{"formula": "the third transition state in the aqueous cleavage of the Si-F bond of Si(OH)3-F by acid hydrolysis with H3O⁺", "case": "6 further explicit waters, etchant at 1 mol/L, associative path; at this point: Si-F breaks and 2 H transfers", "xc": "ωB97M-V/SMD//B3LYP-D4", "Si-F Wiberg bond order (bond to the leaving group)": 0.23, "intrinsic atomic orbital charge on the central Si [e]": 1.92, "intrinsic atomic orbital charge on the leaving F [e]": -0.64}
{"formula": "the third transition state in the aqueous cleavage of the Si-F bond of Si(OH)3-F by water", "case": "4 further explicit waters, in pure water, associative path; at this point: Si-F breaks", "xc": "ωB97M-V/SMD//B3LYP-D4", "Si-F Wiberg bond order (bond to the leaving group)": 0.20, "intrinsic atomic orbital charge on the central Si [e]": 1.92, "intrinsic atomic orbital charge on the leaving F [e]": -0.71}